compound & symmetry & system & functional & remark & electron effective mass [m_0] \\
\hline
C10H14O4Pt & P-1, no. 2 & P = 6 GPa & mBJ & doubtful & 3.03 \\
YCa3NP2 & Immm, no. 71 & -0.75% strain applied along the [001] axis & DFT (r2SCAN) & - & 0.29 \\
K2CsAsO4 & I-42m, no. 121 & -1% strain applied along the [110] axis & DFT (r2SCAN) & - & 0.44 \\
Al2GeS & I-42d, no. 122 & P = 2 GPa & hybrid DFT (HSE06) & - & 0.31 \\